Crystal	Case	Method	Remark	Result
elementary step Mo(CH2CHCH2)(CO)* + * → Mo(CH2CHCH2)* + CO* on Mo(111)	-	RPBE//rev-vdW-DF2	the saddle has no imaginary mode on a rigid slab	intrinsic activation energy of the surface step, from the adsorbed reactant 0.03 eV
the reaction CH3C(C)CCH3* → CH3C(C)CCH2* + H* on Ru(0001)	-	optB88-vdW//rev-vdW-DF2	the same calculation in rev-vdW-DF2 missed its lab check	intrinsic activation energy of the surface step, from the adsorbed reactant 0.41 eV
CF2O(a) → CFO(a) + F(a) on the Ir(111) facet	-	r²SCAN+rVV10//rev-vdW-DF2	the same calculation in rev-vdW-DF2 missed its lab check	intrinsic activation energy of the surface step, from the adsorbed reactant 0.09 eV; ETS − E(gas-phase reactant) -0.69 eV
surface reaction Rh(acac)(CO)2(ads) → Rh(CO)2(ads) + acac(ads) on Rh(211)	acac: acetylacetonate	RPBE//rev-vdW-DF2	-	intrinsic activation energy of the surface step, from the adsorbed reactant 0.39 eV; ETS − E(gas-phase reactant) -1.30 eV